{"compound": "Heusler TaRu2Al", "space_group": "Fm-3m", "method": "LDA", "E_form [eV per atom]": -0.73}
{"compound": "BaPbSn2O6", "space_group": "Amm2, no. 38", "method": "PBEsol", "lattice parameter a [Å]": 8.205, "unit cell dimension b [Å]": 5.802, "unit cell dimension c [Å]": 5.839, "theoretical density [g/cm³]": 8.100, "average distance from each atom to its closest neighbor [Å]": 2.162}
{"compound": "TiSnS2Se2", "space_group": "C2/m, no. 12", "system": "+3% axial strain along [010] at fixed cross-section", "method": "PBE+D3(BJ)", "density of electronic states g(E) within roughly 0.2 eV on either side of the Fermi level [states/eV per atom]": 0.265, "energy difference ΔE with respect to the unstrained lattice [meV per atom]": 6.317, "longitudinal stress in uniaxial tension (+) or compression (−) [GPa]": 3.150}
{"compound": "NbMoS4", "space_group": "P-6m2, no. 187", "system": "ε_[1-100] = +1%, uniaxial", "method": "GFN1-xTB (tight binding)", "density of electronic states g(E) within roughly 0.2 eV on either side of the Fermi level [states/eV per atom]": 0.749, "energy difference ΔE with respect to the unstrained lattice [meV per atom]": 0.677, "longitudinal stress in uniaxial tension (+) or compression (−) [GPa]": 1.146}
{"compound": "NbSi2CGe2", "space_group": "P3m1, no. 156", "system": "cell parameters taken from ZrSi2CGe2", "method": "PBEsol", "calculated E_g [eV]": 0.00}
{"compound": "Ba2TiSnO6", "space_group": "P4/mmm, no. 123", "system": "(001) plane strained biaxially by +1.6%", "method": "PBEsol", "atomic volume [Å³/atom]": 13.6}
{"compound": "MgCdZn2S4", "space_group": "Cm", "method": "SevenNet-0 (machine-learned potential)", "B_0 [GPa]": 60}
{"compound": "SrLiSn", "space_group": "P63/mmc", "system": "+1.5% biaxial strain in the (0001) plane, other dimensions held", "method": "PBEsol", "energy difference ΔE with respect to the unstrained lattice [meV per atom]": 3.037, "average in-plane stress (tensile positive) [GPa]": 1.305}